Calculated properties

| compound | space group | system | theory | remark | result |
|---|---|---|---|---|---|
| Cs₂NiBrCl₅ | I4mm, No. 107 | - | PET-OMat-S (machine-learned potential) | - | energy of formation -1.34 eV/atom |
| K₂I₃Br | C2/m, No. 12 | - | HSE06 | doubtful: it includes the strain energy of another functional's geometry | energy of mixing from KBr2 and KI2 in the C2/m structure 60.89 meV/atom |
| Cs₂CrF₆ | - | (110)-oriented slab, thickness ≈ 13 Å, Br substituted for the outermost F | HSE12 | - | computed band gap 0.00 eV |
| Rb₅AuO₂Te | P4/mmm, No. 123 | - | MACE-MPA-0 (machine-learned potential) | - | shear modulus (Hill average) 10.10 GPa; Young's modulus (Hill average) 26.12 GPa; elastic constant C11 38.21 GPa; elastic constant C12 8.93 GPa; elastic constant C13 12.13 GPa; elastic constant C33 48.61 GPa |
| WMoSe₄ | P6̄m2, No. 187 | neutral F interstitial defect, 24-atom supercell, referenced to the pure elements | PET-MAD-S 1.6 (machine-learned potential) | doubtful: it includes the strain energy of another functional's geometry | defect formation energy -0.33 eV |
| Ni4AgAl5 | P4/mmm | (110) surface, 6.1 Å film | HSE06 | - | density of states within about 0.2 eV of the Fermi level 0.324 states/eV per atom |
| (010)-oriented Ga₂Al₃As₅ surface | Cm, No. 8 | d_slab = 6.0 Å | vdW-DF3-opt2 | - | ionization energy 5.42 eV |
| TiNbWN₃ | P3m1, No. 156 | neutral Nb-on-Ti antisite defect, 24-atom supercell, referenced to the pure elements | PBEsol | - | defect formation energy 0.87 eV |
| Hf₂Ni₁₂Si₇ | P3̄, No. 147 | Ga replacing Si (6-fold site), substituted fraction x = 1/14 | HSE06 | doubtful: it includes the strain energy of another functional's geometry | substitution energy 0.14 eV |
| Sc3PdGa5 | P-62m | Pb substituting for Ga (12-fold site), 10% Pb | r²SCAN | - | density of states within about 0.4 eV of the Fermi level 0.332 states/eV per atom |
| TaNO | C2/m | Pb substituting for Ta (next to 4 N and 2 O), 1 in 16 | HSE06 | - | substitution energy 8.90 eV |
| (101)-oriented Ru₂ZnAl₃ surface | P4/mmm, No. 123 | d_slab = 8.7 Å | HSE06 | - | work function 3.84 eV |
| Ti₄SiC₂As | P6̄m2, No. 187 | neutral Si vacancy, cell size N_atoms = 32 | r²SCAN | - | density of states within about 0.4 eV of the Fermi level 0.527 states/eV per atom |
| (100)-oriented TlInF₃ surface | I4/mmm, No. 139 | d_slab = 4.3 Å | PBEsol | - | surface energy 0.21 J/m2 |
| ferroelectric RbH₂PO₄ | Fdd2, No. 43 | S replacing O (next to 1 H and 1 P), substituted fraction x = 1/16 | SevenNet-l3i5 (machine-learned potential) | - | substitution energy 3.01 eV |
| (010)-oriented Cd₂HgZn₂S₅ surface | Cm, No. 8 | d_slab = 6.0 Å | r²SCAN+D3(BJ)-ATM | - | surface energy 0.56 J/m2 |